Computed values

| crystal | space group | theory | result |
|---|---|---|---|
| Dy3Ag4Sn4 | Immm | r2SCAN meta-GGA | per-atom electron population of the occupied Dy(5d) states 2.2; DOS-weighted average of E − E_F over occupied Dy 5d states -2.26 eV; per-atom electron population of the occupied Ag(4d) states 9.8; DOS-weighted average of E − E_F over occupied Ag 4d states -5.39 eV; per-atom electron population of the occupied Sn(5s) states 1.4; DOS-weighted average of E − E_F over occupied Sn 5s states -7.90 eV |
| CuP2YZn | P3m1 | r2SCAN meta-GGA | per-atom electron population of the occupied Y(4d) states 2.1; per-atom electron population of the occupied Cu(3d) states 9.7; Cu 3d-band center vs. VBM (occupied states) -3.36 eV; per-atom electron population of the occupied Zn(3d) states 10; Zn 3d-band center vs. VBM (occupied states) -8.17 eV; per-atom electron population of the occupied P(3p) states 4.3 |